| Formula | Space group | Method | Au d-band centre (occupied states only) [eV] |
|---|---|---|---|
| TlAuTe | P6₃/mmc | r²SCAN+rVV10 | -4.45 |